Simulation summary

Formula; Case; Functional; Remark; Si 2p3/2 BE (vs. E_vac of the adsorbate-free surface, one-point calibration to experiment) [eV]; EB(Si 2p3/2) − EB(substrate Si 2p3/2) [eV]
Si(100)-(2×1), with one F on each dimer atom; "surface Si atom (bonded to H and 3 Si; 1.5 Å below the adsorbate-free surface's top heavy atom) beside reacted trisilylamine (split into FH8NSi3 (with F from the slab, with no bond to the surface) and H (on Si)), coverage 0.85 per nm²"; HSE06 ΔSCF on r2SCAN+rVV10 geometries; "its lab check passed, but had no case like this; other products may be lower"; 105.78; 0.06
pristine β-Si₃N₄(0001); "Si atom (in SiH2; bonded to 2 H, and to N and Si of the surface) of reacted Si2H6 (split into SiH2 (on N and Si), H (on Si) and SiH3 (on N and Si)), at a coverage of 0.67/nm²"; HSE06 ΔSCF on r2SCAN+rVV10 geometries; "its lab check passed, but had no case like this; the surface is metastable, as it has a lower form; other products may be lower"; 106.28; -0.54